Calculated properties

clean Co(0001) surface, tetrakis(dimethylamido)titanium adsorbed, A = 0.84 nm², P = 10 Pa
functional: transition-state theory on optB88-vdW//r2SCAN+rVV10
remark: not checked against measurements; crowded by its periodic images
log10(θ) at adsorption-desorption equilibrium for the intact molecule, 250 °C, reactions ignored: -0.6

amorphous SiO2 surface bearing 4.1 OH groups per nm², hexamethyldisilazane adsorbed, A = 1.45 nm², P = 10 Pa
functional: transition-state theory on HSE06-D3(BJ)//r2SCAN+rVV10
remark: not checked against measurements; one patch of a glass that a learned potential made; the reference surface relaxed to a lower form; the slab has a lower form
log10(θ) at adsorption-desorption equilibrium for the intact molecule, 250 °C, reactions ignored: -3.2

bare Ru(0001), triethylaluminium adsorbed, 1.01 nm² cell, gas at 10 Pa
functional: transition-state theory on rev-vdW-DF2//r2SCAN+rVV10
remark: this method missed its lab check on desorption
log10(θ) at adsorption-desorption equilibrium for the intact molecule, 250 °C, reactions ignored: 0.0

clean Cu(111) surface, tetrakis(dimethylamido)hafnium adsorbed on a full inhibitor layer of diethyl sulfide (bound by Et2S → C4H9S* + ½ H2; 2.7 per nm²), less one molecule per cell,, A = 1.48 nm², P = 10 Pa
functional: transition-state theory on r2SCAN+rVV10
remark: not checked against measurements; with estimated vibrations
log10(θ) at adsorption-desorption equilibrium for the intact molecule, 250 °C, reactions ignored: -6.1

β-Si3N4(0001) with 6.0 OH/nm² and 6.0 NH/nm², ethanol adsorbed, A = 1.50 nm², P = 10 Pa
functional: transition-state theory on ωB97M-V//r2SCAN+rVV10
remark: not checked against measurements; the slab has a lower form
log10(θ) at adsorption-desorption equilibrium for the intact molecule, 250 °C, reactions ignored: -5.9

bare WC(0001), ending in W, MoCl5 adsorbed on a full inhibitor layer of aniline (bound by aniline → C6H6N* + ½ H2; 3.4 per nm²), less one molecule per cell,, A = 0.88 nm², P = 10 Pa
functional: transition-state theory on r2SCAN+rVV10
remark: not checked against measurements; with estimated vibrations
log10(θ) at adsorption-desorption equilibrium for the intact molecule, 400 °C, reactions ignored: 0.0

amorphous HfO2 surface bearing 6.7 OH groups per nm², methoxo(methyl)bis(methylcyclopentadienyl)hafnium adsorbed on a full inhibitor layer of butylphosphonic acid (bound by BuPO3H2 + OH* → PC4H10O3* + H2O; 3.3 per nm²), less one molecule per cell,, A = 1.19 nm², P = 10 Pa
functional: transition-state theory on r2SCAN+rVV10
remark: not checked against measurements; one patch of a glass that a learned potential made; with estimated vibrations
log10(θ) at adsorption-desorption equilibrium for the intact molecule, 250 °C, reactions ignored: -3.6

clean Mo(110) surface, Mo(CO)6 adsorbed on a full inhibitor layer of pyridine (bound by pyridine → C5H4N* + ½ H2; 4.6 per nm²), A = 1.54 nm², P = 10 Pa
functional: transition-state theory on r2SCAN+rVV10
remark: not checked against measurements; with estimated vibrations
log10(θ) at adsorption-desorption equilibrium for the intact molecule, 250 °C, reactions ignored: -9.1

bare TiN(100) slab, TiCl4 adsorbed on a full inhibitor layer of butanethiol (bound by BuSH → C4H9S* + ½ H2; 5.6 per nm²), A = 1.78 nm², P = 10 Pa
functional: transition-state theory on optB88-vdW//r2SCAN+rVV10
remark: not checked against measurements; the reference layer relaxed to a lower form; with estimated vibrations
log10(θ) at adsorption-desorption equilibrium for the intact molecule, 250 °C, reactions ignored: -8.4

amorphous Al2O3 surface bearing 7.2 OH groups per nm², MoCl5 adsorbed on a full inhibitor layer of methanethiol (bound by MeSH + OH* → CH3S* + H2O; 4.5 per nm²), less one molecule per cell,, A = 1.11 nm², P = 10 Pa
functional: transition-state theory on r2SCAN+rVV10
remark: not checked against measurements; one patch of a glass that a learned potential made; the slab has a lower form; with estimated vibrations
log10(θ) at adsorption-desorption equilibrium for the intact molecule, 400 °C, reactions ignored: -3.5

clean W(110) surface, HfI4 adsorbed on a full inhibitor layer of pyridine (bound by pyridine → C5H4N* + ½ H2; 4.7 per nm²), less one molecule per cell,, A = 1.48 nm², P = 10 Pa
functional: transition-state theory on optB88-vdW//r2SCAN+rVV10
remark: not checked against measurements; it binds more strongly between the inhibitors; with estimated vibrations
log10(θ) at adsorption-desorption equilibrium for the intact molecule, 250 °C, reactions ignored: -5.3

hydroxylated m-ZrO2(-111), bridging OH coverage 4.5 nm⁻², trimethoxy(propyl)silane adsorbed, A = 1.33 nm², P = 10 Pa
functional: transition-state theory on ωB97M-V//r2SCAN+rVV10
remark: not checked against measurements; includes a rearrangement of the surface
log10(θ) at adsorption-desorption equilibrium for the intact molecule, 250 °C, reactions ignored: 0.0

Cu native-oxide surrogate, Cu2O(100) with 5.6 bridging OH per square nanometer, bis(ethylcyclopentadienyl)ruthenium adsorbed on a full inhibitor layer of (dimethylamino)trimethylsilane (bound by SiMe3(NMe2) + H* → SiC3H9* + C2H7N; 2.8 per nm²), less one molecule per cell,, A = 1.43 nm², P = 10 Pa
functional: transition-state theory on rev-vdW-DF2//r2SCAN+rVV10
remark: not checked against measurements; with estimated vibrations
log10(θ) at adsorption-desorption equilibrium for the intact molecule, 250 °C, reactions ignored: -8.2